First-principles data

crystal	space group	case	theory	reciprocal of the direction-averaged inverse hole effective mass [mₑ]
ordered In0.25Ga0.75Se	Cm, No. 8	-	PBE+D3(BJ)	0.173
ordered GaP0.8As0.2	Imm2, No. 44	-	LDA	0.155
Bi2Te2S	R-3m, No. 166	two-dimensional structure, 2 layers	PBEsol+D3(BJ)	0.305
Cd2BiSbGa2S8	C2	-	PBEsol	0.743